Calculated properties

At the hybrid DFT (HSE06) level, SrPt2ZnAl (I-4m2) shows a mean atomic volume of 20 Å³ per atom.